According to r2SCAN, PaRhZn (#187) has a volume of 18.3 Å³ per atom.